Calculated properties

rMS-RPBEl gives cubic ordered FeSi$_{0.75}$Ge$_{0.25}$ (Im$\bar{3}$m, no. 229) a mixing energy relative to FeSi and FeGe in the Pm$\bar{3}$m structure of 31.38 meV/atom.